DFT results

HSE06 hybrid DFT gives Mg3 O8 Si2 Zn1 [Cm] (remark: doubtful: the cell and its end members may not have kept one structure) an energy of mixing from Mg2SiO4 and Zn2SiO4 in the Cmc21 structure of 0.439 meV/atom.